First-principles data

| compound | case | functional | remark | result |
|---|---|---|---|---|
| the reaction H2O* → OH* + H* on Ru(0001) precovered with 2.5 acac per nm² | 1.59 nm² cell, acac: acetylacetonate | harmonic transition-state theory on RPBE//rev-vdW-DF2 | - | log10 of the forward rate coefficient in s⁻¹ at 200 °C 4.5; log10 of the forward rate coefficient in s⁻¹ at 300 °C 6.1; log10 of the forward rate coefficient in s⁻¹ at 400 °C 7.2; lg(k_rev/s⁻¹) at 300 °C, site-normalised, unit coverages 1.7 |
| bond-breaking step HCOOH* → HCOO* + hydrogen adatom on molybdenum (321) with a preadsorbed (CH₃)₃CN density of 3.0 nm⁻² | 1.67 nm² of surface per periodic cell | harmonic transition-state theory on RPBE//rev-vdW-DF2 | the layer rearranges into a lower form than its reference; the layer has a lower arrangement that the search missed; counts from the reactant's rearranged layer; the search may have missed a lower arrangement of the layer | log10 of the forward rate coefficient in s⁻¹ at 200 °C 6.4; log10 of the forward rate coefficient in s⁻¹ at 300 °C 7.6; log10 of the forward rate coefficient in s⁻¹ at 400 °C 8.4 |
| *CHCHCHC → *CCHCHC + *H over Ir(100) | - | harmonic transition-state theory on rev-vdW-DF2 | this method missed its lab check on barriers | log10 of the forward rate coefficient in s⁻¹ at 200 °C 8.5; log10 of the forward rate coefficient in s⁻¹ at 300 °C 9.4; log10 of the forward rate coefficient in s⁻¹ at 400 °C 10.0; lg(k_rev/s⁻¹) at 300 °C, site-normalised, unit coverages 6.3 |
| Rh(CH₃)(PF₃)₂* + H* → Rh(PF₃)₂* + CH₄* on Rh(100) | - | harmonic transition-state theory on r2SCAN+rVV10//rev-vdW-DF2 | the same calculation in rev-vdW-DF2 missed its lab check on barriers; a bond is so stretched that an adsorbate may be little more than its pieces; the barrier may be far too high, as the path may not begin at the reactant's lowest pose | log₁₀(k_1/s⁻¹), forward step, per site with θ = 1 for each adsorbed reactant, T = 200 °C 3.8; log₁₀(k_1/s⁻¹), forward step, per site with θ = 1 for each adsorbed reactant, T = 300 °C 5.5; log₁₀(k_1/s⁻¹), forward step, per site with θ = 1 for each adsorbed reactant, T = 400 °C 6.7 |